Simulation summary

r²SCAN+rVV10 run on unsupported 5-cation-layer (111) slab cleaved from ferroelectric o-ZrO2 (Pca21), 1×2 slab, polar c axis, 1 added F⁻ at the positive face and as many F on O sites at the negative face per 92 Å² cell (remark: not checked against measurements; the k-mesh can miss a band edge) finished: ionization potential (IP) on the positive-polarization side = 6.57 eV, ionisation energy at the polarisation's negative face = 7.10 eV, electron affinity χ of the positively poled surface = 2.97 eV, E_vac − E_CBM at the negative polar face = 3.49 eV, calculated bandgap energy (counting any surface states) = 3.60 eV
r²SCAN+rVV10 run on vacuum-separated HfO2 (001) slab containing 6 cation layers and constructed from the monoclinic structure (space group P21/c), 2×1 cell, bare, doped with 2 N for O and 1 O vacancy per 53 Å² cell, dopants in the second cation layer (remark: not checked against measurements; the k-mesh can miss a band edge) finished: dopant-side surface ionization potential = 6.99 eV, ionisation energy of the far face = 7.18 eV, electron affinity (EA) at the face closest to the dopants = 3.58 eV, electron affinity of the far surface = 3.77 eV, calculated bandgap energy (counting any surface states) = 3.41 eV
r²SCAN+rVV10 run on free-standing (110) slab of tetragonal (P42/nmc) Hf0.5Zr0.5O2 with 6 cation layers, 3.6 × 3.6 × 5.2 Å cell setting, Hf/Zr ordered in alternate layers, 2 O removed per 26 Å² of each surface and 2 F added per atom removed (remark: not checked against measurements; it may have no barrier to the lower form; only metastable; the k-mesh can miss a band edge) finished: average ionization potential of the two surfaces = 8.02 eV, χ (mean of both faces) = 3.30 eV, calculated bandgap energy (counting any surface states) = 4.72 eV
r²SCAN+rVV10 run on I41/amd TiO2 (anatase) as a freestanding (110) slab 13 cation layers thick, clean slab (remark: the same calculation in HSE06 missed its lab check; the k-mesh can miss a band edge) finished: IP (bulk VBM, average of both sides) = 7.31 eV
r²SCAN+rVV10 run on vacuum-separated HfO2 (-111) slab containing 6 cation layers and constructed from the monoclinic structure (space group P21/c), bare, doped with 1 Nb for Hf and 1 N for O per 44 Å² cell, dopants in the outermost cation layer (remark: not checked against measurements; the k-mesh can miss a band edge) finished: dopant-side surface ionization potential = 6.63 eV, ionisation energy of the far face = 6.85 eV, electron affinity (EA) at the face closest to the dopants = 3.20 eV, electron affinity of the far surface = 3.42 eV, calculated bandgap energy (counting any surface states) = 3.43 eV
r²SCAN+rVV10 run on freestanding (001)-oriented rutile GeO2 (P42/mnm) film 13 cation layers thick, clean slab (remark: not checked against measurements; the k-mesh can miss a band edge) finished: average ionization potential of the two surfaces = 7.16 eV, χ (mean of both faces) = 5.77 eV, calculated bandgap energy (counting any surface states) = 1.40 eV